LiCoOSe (space group R3m) was studied in PBE+U, where its volume equals 13 Å³/atom.